Calculated properties

Formula; Space group; System; Theory; Electron affinity [eV]
Hg2ZnS3; Cmc21; (010) surface, 7.0 Å film; HSEsol; 4.3